{"formula": "MgAl₂Se₄", "sg": "I4̄2m", "xc": "DFT (PBEsol)", "mean electron effective mass [m_e]": 0.18}